First-principles data

According to HSE06 hybrid DFT, the complex formed by an oxygen monovacancy and a fluorine atom occupying an oxygen lattice site in monoclinic HfZrO₄ (HZO) [Pc] (alloy with ordered site occupancies, energetically preferred defect structure taken separately for each charge) (remark: the supercell may bias an open shell's anisotropy; not checked against measurements) has a dE_f/dε for biaxial strain in the (001) plane, tension positive, q = 0 of -6 meV/% and a ∂E_form/∂ε for [100] uniaxial loading with free lateral relaxation, tensile strain positive, charge 0 of 14 meV/%.

At the r2SCAN+rVV10//rev-vdW-DF2 level, N–O bond cleavage in adsorbed NO, leaving N* and O*, on NiSi(111) with mixed Ni/Si termination (remark: not checked against measurements) shows a surface reaction energy ΔE, each adsorbate in its own cell of -2.74 eV.